- trigonal Sc6O (#162): DFT-PBEsol modulus of rigidity 42 GPa, Young's modulus E 106 GPa
- hexagonal AcHf2N3 (#194): DFT-r2SCAN modulus of rigidity 134 GPa, Young's modulus E 324 GPa
- orthorhombic La3Zn2Sn2 (#71): r²SCAN+rVV10 modulus of rigidity 36 GPa, Young's modulus E 90 GPa
- orthorhombic PrYO3 (#62): DFT-r2SCAN modulus of rigidity 66 GPa, Young's modulus E 172 GPa
- orthorhombic ZrNiGe2 (#55): DFT-r2SCAN modulus of rigidity 80 GPa, Young's modulus E 203 GPa
- monoclinic Ta2As4O15 (#4): DFT-r2SCAN modulus of rigidity 27 GPa, Young's modulus E 63 GPa
- ScAlCO (P63mc): r²SCAN+rVV10 modulus of rigidity 128 GPa, Young's modulus E 314 GPa
- tetragonal LaTa2Ge2 (#139): DFT-r2SCAN modulus of rigidity 61 GPa, Young's modulus E 158 GPa
- orthorhombic NbPt3 (#59): r²SCAN+rVV10 modulus of rigidity 96 GPa, Young's modulus E 258 GPa
- wurtzite gallium phosphide (#186): DFT-r2SCAN modulus of rigidity 57 GPa, Young's modulus E 141 GPa; vs expt.: GaP (F-43m): shear modulus = 56.5 GPa, Young's modulus = 140 GPa
- pyrochlore Mn2Sc2O7: DFT-r2SCAN modulus of rigidity 132 GPa, Young's modulus E 333 GPa
- orthorhombic Sr2Cr2F10·H2O (#64): r²SCAN+U modulus of rigidity 35 GPa, Young's modulus E 90 GPa
- rhombohedral Sn7TeI12 (#148): r²SCAN+rVV10 modulus of rigidity 9 GPa, Young's modulus E 23 GPa
- tetragonal Cu7Be (#123): DFT-r2SCAN modulus of rigidity 55 GPa, Young's modulus E 147 GPa
- trigonal Ti3Ta2C4 (#164): DFT-r2SCAN modulus of rigidity 187 GPa, Young's modulus E 453 GPa
- triclinic LaGd3Mo6O24 (#1): DFT-r2SCAN modulus of rigidity 30 GPa, Young's modulus E 78 GPa